transition-state theory on rev-vdW-DF2//r²SCAN+rVV10 run on bare W(110) surface, reaction HBpin → B(pin)* + H* (HBpin = pinacolborane), surface cell area 1.13 nm², p = 10 Pa (remark: this method missed its lab check on sticking probabilities) finished: Arrhenius activation energy of the surface reaction starting from the adsorbed state at 250 °C = 0.06 eV, base-10 logarithm of the unimolecular rate constant from the adsorbed state in s⁻¹ at 250 °C = 12.9, log k_b (base 10, backward reaction, s⁻¹) at 250 °C = 10.4, log10 of the reaction probability per impingement at T = 250 °C = 0.0
transition-state theory on rev-vdW-DF2//r²SCAN+rVV10 run on amorphous SiO₂ with 4.1 OH per 100 Å² of surface, reaction Mo(CO)6 → Mo(CO)5* + CO at a full inhibitor layer of bis(dimethylamino)dimethylsilane (bound by SiMe2(NMe2)2 + H* → SiC4H12N* + C2H7N; 2.1 per nm²), less one molecule per cell,, surface cell area 1.45 nm², p = 10 Pa (remark: not checked against measurements; one patch of a glass that a learned potential made; the reference layer relaxed to a lower form; the slab has a lower form; with estimated vibrations) finished: Arrhenius activation energy of the surface reaction starting from the adsorbed state at 250 °C = 1.48 eV, base-10 logarithm of the unimolecular rate constant from the adsorbed state in s⁻¹ at 250 °C = -1.4, log k_b (base 10, backward reaction, s⁻¹) at 250 °C = 10.9, E_a,des of the gaseous product at 250 °C (Arrhenius) = 0.08 eV, log10 of the rate coefficient for desorption of the gaseous product in s⁻¹ at 250 °C = 12.8, log10 of the reaction probability per impingement at T = 250 °C = -14.1
transition-state theory on rev-vdW-DF2//r²SCAN+rVV10 run on bare Mo(110) surface, reaction Mo(cht)(CO)3 → Mo(cht)(CO)3* (between the inhibitors; Mo(cht)(CO)3 = tricarbonyl(cycloheptatriene)molybdenum) at a full inhibitor layer of trimethoxy(propyl)silane (bound by Si(nPr)(OMe)3 → SiC5H13O2* + CH2O* + ½ H2; 2.0 per nm²), surface cell area 1.54 nm², p = 10 Pa (remark: not checked against measurements; from a constrained structure, not a true saddle; the inhibitors move aside, over an unknown barrier; the top may be a constrained point on the way into the layer; with estimated vibrations) finished: Arrhenius activation energy of the surface reaction starting from the adsorbed state at 250 °C = 0.98 eV, base-10 logarithm of the unimolecular rate constant from the adsorbed state in s⁻¹ at 250 °C = 0.3, log k_b (base 10, backward reaction, s⁻¹) at 250 °C = -11.7, log10 of the reaction probability per impingement at T = 250 °C = -12.4
transition-state theory on rev-vdW-DF2//r²SCAN+rVV10 run on Cu2O(100) with 5.6 bridging OH per nm² (a model of copper's native oxide), reaction Ru(tmm)(CO)3 → Ru(tmm)(CO)2* + CO (Ru(tmm)(CO)3 = tricarbonyl(trimethylenemethane)ruthenium) at a full inhibitor layer of butylphosphonic acid (bound by BuPO3H2 + OH* → PC4H10O3* + H2O; 5.6 per nm²), less one molecule per cell,, 1.43 nm² cell, gas at 10 Pa (remark: not checked against measurements; a structure isn't fully relaxed; a surface atom is drawn up, over an unknown barrier; from a constrained structure, not a true saddle; the reference layer relaxed to a lower form; with estimated vibrations) finished: Arrhenius activation energy of the surface reaction starting from the adsorbed state at 250 °C = 4.11 eV, base-10 logarithm of the unimolecular rate constant from the adsorbed state in s⁻¹ at 250 °C = -27.2, log10 of the reaction probability per impingement at T = 250 °C = -40.6
transition-state theory on r²SCAN+rVV10 run on amorphous Ta₂O₅ with 4.7 OH per 100 Å² of surface, reaction O-H* + Hf(NO3)4 → O-Hf(NO3)3* + HNO3, surface cell area 1.27 nm², p = 10 Pa (remark: this method missed its lab check on sticking probabilities; one patch of a glass that a learned potential made; the saddle may be that of another motion; the slab has a lower form) finished: Arrhenius activation energy of the surface reaction starting from the adsorbed state at 250 °C = 1.38 eV, log10 of the attempt frequency for reaction from the adsorbed state in s⁻¹ at 250 °C = 13.9, base-10 logarithm of the unimolecular rate constant from the adsorbed state in s⁻¹ at 250 °C = 0.7, log k_b (base 10, backward reaction, s⁻¹) at 250 °C = 11.8, log10 of the reaction probability per impingement at T = 250 °C = 0.0
transition-state theory on r²SCAN+rVV10 run on TiN(100) (clean surface), reaction MoO2Cl2 → MoO2Cl* + Cl* at a full inhibitor layer of 1,2,4-triazole (bound by triazole → C2H2N3* + ½ H2; 5.6 per nm²), surface cell area 1.78 nm², p = 10 Pa (remark: not checked against measurements; with estimated vibrations) finished: Arrhenius activation energy of the surface reaction starting from the adsorbed state at 400 °C = 1.94 eV, log10 of the attempt frequency for reaction from the adsorbed state in s⁻¹ at 400 °C = 13.2, base-10 logarithm of the unimolecular rate constant from the adsorbed state in s⁻¹ at 400 °C = -1.3, log k_b (base 10, backward reaction, s⁻¹) at 400 °C = 2.2, log10 of the forward rate per site in s⁻¹ at 400 °C, ignoring the reverse reaction = -9.4
transition-state theory on rev-vdW-DF2//r²SCAN+rVV10 run on amorphous Si₃N₄ with 4.3 NH₂ and 4.3 NH per 100 Å² of surface, reaction N-H* + MoCl5 → N-MoCl4* + HCl at a full inhibitor layer of acetylacetone (enol) (bound by Hacac + NH2* → C5H7O2* + NH3; 3.4 per nm²), less one molecule per cell,, surface cell area 1.16 nm², p = 10 Pa (remark: not checked against measurements; from a constrained structure, not a true saddle; its edge-sharing tetrahedra may be unusually reactive; one patch of a glass that a learned potential made; the slab has a lower form; the true top may be higher; with estimated vibrations) finished: Arrhenius activation energy of the surface reaction starting from the adsorbed state at 400 °C = 1.82 eV, base-10 logarithm of the unimolecular rate constant from the adsorbed state in s⁻¹ at 400 °C = -0.4, log10 of the reaction probability per impingement at T = 400 °C = -9.6
transition-state theory on r²SCAN+rVV10 run on amorphous Al₂O₃ with 7.2 OH per 100 Å² of surface, reaction [C4H10O3P]* + Mo(PhEt)2 → [C4H10O3P]Mo(PhEt)* + PhEt (Mo(PhEt)2 = bis(ethylbenzene)molybdenum) at a full inhibitor layer of butylphosphonic acid (bound by BuPO3H2 + OH* → PC4H10O3* + H2O; 5.4 per nm²), surface cell area 1.11 nm², p = 10 Pa (remark: not checked against measurements; crowded by its periodic images; from a constrained structure, not a true saddle; one patch of a glass that a learned potential made; the constraint may raise the top; the reference layer relaxed to a lower form; the slab has a lower form; with estimated vibrations) finished: Arrhenius activation energy of the surface reaction starting from the adsorbed state at 250 °C = 3.89 eV, log10 of the attempt frequency for reaction from the adsorbed state in s⁻¹ at 250 °C = 12.2, base-10 logarithm of the unimolecular rate constant from the adsorbed state in s⁻¹ at 250 °C = -25.2
transition-state theory on r²SCAN+rVV10 run on bare Co(0001) surface, reaction HfCl4 → HfCl3* + Cl* at a full inhibitor layer of 3-hexyne (bound by hexyne → C6H9* + ½ H2; 3.4 per nm²), less one molecule per cell,, surface cell area 1.47 nm², p = 10 Pa (remark: not checked against measurements; from a constrained structure, not a true saddle; the top may be a constrained point on the way into the layer; with estimated vibrations) finished: Arrhenius activation energy of the surface reaction starting from the adsorbed state at 250 °C = 0.08 eV, log10 of the attempt frequency for reaction from the adsorbed state in s⁻¹ at 250 °C = 13.6, base-10 logarithm of the unimolecular rate constant from the adsorbed state in s⁻¹ at 250 °C = 12.8, log k_b (base 10, backward reaction, s⁻¹) at 250 °C = 10.5, log10 of the forward rate per site in s⁻¹ at 250 °C, ignoring the reverse reaction = 4.1
transition-state theory on rev-vdW-DF2//r²SCAN+rVV10 run on bare Cu(111), reaction RuO4 → RuO4* (between the inhibitors) at a full inhibitor layer of benzotriazole (bound by benzotriazole → C6H4N3* + ½ H2; 4.7 per nm²), less one molecule per cell,, 1.48 nm² cell, gas at 10 Pa (remark: not checked against measurements; from a constrained structure, not a true saddle; the adsorbed precursor is ionized, so this holds only at about one per cell; the inhibitors move aside, over an unknown barrier; the top may be a constrained point on the way into the layer; with estimated vibrations) finished: Arrhenius activation energy of the surface reaction starting from the adsorbed state at 250 °C = 0.33 eV, base-10 logarithm of the unimolecular rate constant from the adsorbed state in s⁻¹ at 250 °C = 8.9
transition-state theory on r²SCAN+rVV10 run on bare Ru(0001) surface, reaction Ru(EtCp)2 → C14H17Ru* + H* (by C-H scission; Ru(EtCp)2 = bis(ethylcyclopentadienyl)ruthenium) at a full inhibitor layer of hexamethyldisilazane (bound by SiMe3(NHSiMe3) → Si2C6H18N* + ½ H2; 1.9 per nm²), surface cell area 1.57 nm², p = 10 Pa (remark: not checked against measurements; with estimated vibrations) finished: Arrhenius activation energy of the surface reaction starting from the adsorbed state at 250 °C = 0.56 eV, log10 of the attempt frequency for reaction from the adsorbed state in s⁻¹ at 250 °C = 12.8, base-10 logarithm of the unimolecular rate constant from the adsorbed state in s⁻¹ at 250 °C = 7.5, log k_b (base 10, backward reaction, s⁻¹) at 250 °C = 9.6, log10 of the reaction probability per impingement at T = 250 °C = -5.0
transition-state theory on HSE06-D3(BJ)//r²SCAN+rVV10 run on Si₀.₅Ge₀.₅(100)-(2×1) with the dangling bond of each dimer atom saturated by one H, reaction Ge-H* + Hf(NMe2)4 → Ge-Hf(NMe2)3* + HNMe2 (Hf(NMe2)4 = tetrakis(dimethylamido)hafnium), surface cell area 1.22 nm², p = 10 Pa (remark: r2SCAN+rVV10 missed its lab check on sticking probabilities; one random arrangement of the alloy) finished: Arrhenius activation energy of the surface reaction starting from the adsorbed state at 250 °C = 0.33 eV, base-10 logarithm of the unimolecular rate constant from the adsorbed state in s⁻¹ at 250 °C = 9.4, log k_b (base 10, backward reaction, s⁻¹) at 250 °C = 9.0, log10 of the reaction probability per impingement at T = 250 °C = -2.5
transition-state theory on rev-vdW-DF2//r²SCAN+rVV10 run on pristine C54-TiSi₂(001), reaction MoO2Cl2 → MoOCl2* + O* at a full inhibitor layer of pyridine (bound by pyridine → C5H4N* + H*; 3.8 per nm²), surface cell area 1.57 nm², p = 10 Pa (remark: not checked against measurements; a lower path may exist; from a constrained structure, not a true saddle; the adsorbed precursor is ionized, so this holds only at about one per cell; the rate leaves out the wait in a deeper state, so may be far too fast; the slab has a lower form; the top may be a constrained point on the way into the layer; with estimated vibrations) finished: Arrhenius activation energy of the surface reaction starting from the adsorbed state at 400 °C = 0.29 eV, base-10 logarithm of the unimolecular rate constant from the adsorbed state in s⁻¹ at 400 °C = 10.0, log10 of the forward rate per site in s⁻¹ at 400 °C, ignoring the reverse reaction = 4.0
transition-state theory on optB88-vdW//r²SCAN+rVV10 run on amorphous HfO₂ with 6.7 OH per 100 Å² of surface, reaction [C2H5O]* + HfCl4 → Cl* + [C2H5O]HfCl3 at a full inhibitor layer of ethanol (bound by EtOH + OH* → C2H5O* + H2O; 5.9 per nm²), surface cell area 1.19 nm², p = 10 Pa (remark: not checked against measurements; from a constrained structure, not a true saddle; one patch of a glass that a learned potential made; the top may be a constrained point on the way into the layer; with estimated vibrations) finished: Arrhenius activation energy of the surface reaction starting from the adsorbed state at 250 °C = 0.66 eV, base-10 logarithm of the unimolecular rate constant from the adsorbed state in s⁻¹ at 250 °C = 5.7, log10 of the reaction probability per impingement at T = 250 °C = -4.8
transition-state theory on rev-vdW-DF2//r²SCAN+rVV10 run on Si(100)-(2×1), with one H on each dimer atom, reaction Si-H* + Hf(NEtMe)4 → Si-Hf(NEtMe)3* + HNEtMe (Hf(NEtMe)4 = tetrakis(ethylmethylamido)hafnium), 1.18 nm² cell, gas at 10 Pa (remark: this method missed its lab check on sticking probabilities; crowded by its periodic images) finished: Arrhenius activation energy of the surface reaction starting from the adsorbed state at 250 °C = 0.53 eV, base-10 logarithm of the unimolecular rate constant from the adsorbed state in s⁻¹ at 250 °C = 7.7, log10 of the reaction probability per impingement at T = 250 °C = -7.6
transition-state theory on optB88-vdW//r²SCAN+rVV10 run on amorphous TiO₂ with 4.1 OH per 100 Å² of surface, reaction [C4H9O3P]H* + Ru(EtCp)2 → [C4H9O3P]Ru(EtCp)* + EtCpH (Ru(EtCp)2 = bis(ethylcyclopentadienyl)ruthenium) at a full inhibitor layer of butylphosphonic acid (bound by BuPO3H2 + OH* → PC4H10O3* + H2O; 3.4 per nm²), surface cell area 1.46 nm², p = 10 Pa (remark: not checked against measurements; one patch of a glass that a learned potential made; with estimated vibrations) finished: Arrhenius activation energy of the surface reaction starting from the adsorbed state at 250 °C = 2.64 eV, base-10 logarithm of the unimolecular rate constant from the adsorbed state in s⁻¹ at 250 °C = -12.7, log k_b (base 10, backward reaction, s⁻¹) at 250 °C = -1.0, E_a,des of the gaseous product at 250 °C (Arrhenius) = 1.46 eV, log10 of the rate coefficient for desorption of the gaseous product in s⁻¹ at 250 °C = 2.0, log10 of the reaction probability per impingement at T = 250 °C = -20.6